Pt4Cu3Sn [I4/mmm, #139], V_Cu[0] defect (next to 4 Cu and 8 Pt), 32-atom supercell, referenced to the pure elements | DFT (PBEsol) | formation energy 1.4 eV